Simulation summary

Compound & Symmetry & Method & Magnetic moment [μB/atom] \\
\hline
BaSi4O9 & P321 & r2SCAN meta-GGA & 0.00 \\